DFT results

## hydroxylated α-Al2O3(0001), with 15.3 bridging OH per nm², adsorbed product of the step O-H* + SiH2Cl2 → O-SiH2Cl* + HCl, coverage 0.73 per nm²
r2SCAN on r2SCAN+rVV10 geometries results
remark: the product may have lower forms
change in vacuum level on adsorption (after minus before): 0.47 eV

## bare (0001) β-Si3N4, surface Si atom (bonded to 3 N, and to C of the adsorbate; 0.3 Å below the adsorbate-free surface's top heavy atom) beside intact adsorbed CO, at a coverage of 0.67/nm²
r2SCAN ΔSCF on r2SCAN+rVV10 geometries results
remark: its lab check passed, but had no case like this; the surface is metastable, as it has a lower form
Si 2p3/2 core ionization energy (relative to the vacuum level of the surface with no adsorbate, calibrated using one experimental peak): 107.08 eV
ΔBE(Si 2p3/2) vs. the substrate peak: 0.27 eV
Si 2p3/2 CLS in the initial-state approximation, relative to the substrate peak: 0.46 eV
Si 2p3/2 core-level shift from the substrate line (final-state part only): -0.19 eV

## initially clean Mo(100) after adsorption of 10.1 S atoms per nm², 0.79 nm² supercell
r2SCAN+rVV10 results
remark: r2SCAN+rVV10's magnetism here may be an artefact; this method missed its lab check on level shifts
WF: 4.75 eV
ΔWF vs. unmodified surface: 0.60 eV

## α-cristobalite SiO2(101), θ(F) = 4.9 nm⁻², ligand transfer F* + BCl3 → Cl* + BFCl2, which hands Cl to a top Si atom (originally bonded to 3 O and 1 F), 1.63 nm² supercell
rev-vdW-DF2//r2SCAN+rVV10 results
remark: not checked against measurements
adsorption energy E_ads prior to reaction, with negative values for exothermic adsorption: -0.27 eV
ΔE_rxn (separated reactants → separated products): -0.07 eV
reaction energy before product desorption, relative to the separated reactants: -0.33 eV
desorption energy of the volatile product: 0.26 eV